Within r2SCAN+rVV10, Pd2HgSb2 (space group P63/mmc) is found to have an average volume per atom of 21.6 Å^3/atom.